DFT results

MnAu3Te4 in P-43m was studied in r2SCAN+rVV10, where its Drude plasma frequency equals 3.44 eV, its Fermi-surface rms average of v_F equals 5.54 ×10⁵ m/s and its ρλ equals 24.9 ×10⁻¹⁶ Ω m².
Pt₂Mg₁₃ in No. 2 was studied in DFT (r2SCAN), where its Drude plasma frequency equals 5.05 eV, its Fermi-surface rms average of v_F equals 7.83 ×10⁵ m/s, its ρλ equals 16.2 ×10⁻¹⁶ Ω m², its min. plasma freq. equals 4.40 eV, its maximum plasma frequency equals 5.66 eV and its resistivity scaling figure of merit ρλ for the best axis equals 13.4 ×10⁻¹⁶ Ω m².